DFT results

Crystal, Symmetry, Functional, Remark, Highest-frequency Γ mode without LO–TO splitting [cm⁻¹]
Ca1 Hf2 O6 Sr1, "Pmm2, #25", GGA-PBE, without LO-TO splitting, 763